First-principles data

We ran rev-vdW-DF2 on the reaction Cu(vtms)* → Cu* + vtms* on Al-terminated θ-CuAl2(001) (vtms: vinyltrimethylsilane, SiC5H12) (remark: the saddle has no imaginary mode on a rigid slab; the surface itself rearranges) and found that its Cu-C separation at the saddle point for the dissociating bond is 2.76 Å, its net charge on the adsorbate at the saddle point (Bader partitioning) is -2.36 e and its ΔZPE‡ (forward) is -0.04 eV.
When the reaction Cu(cod)* + O* → Cu* + cyclo[CH(O)CH2CH2CHCHCH2CH2CH]* on Cu(111) (cod: 1,5-cyclooctadiene) is calculated with rev-vdW-DF2 (remark: the saddle is only one stage's, and another may be higher; the barrier may be too low, as DFT didn't follow the whole path; DFT didn't follow the whole path), the Cu-C separation at the saddle point for the dissociating bond is 2.60 Å, the forming C-O bond distance at the TS is 1.43 Å, the modulus of the imaginary harmonic frequency of the transition structure on a rigid slab is 46 cm-1, the net charge on the adsorbate at the saddle point (Bader partitioning) is -0.40 e and the ΔZPE‡ (forward) is -0.02 eV.